Calculated properties

Calculations on the (010) potassium nitrate phase IV surface (10.6 Å thick layer) with PBE+D3(BJ) (remark: doubtful: it includes the strain energy of another functional's geometry) yield a surface energy γ of 0.4 J m⁻².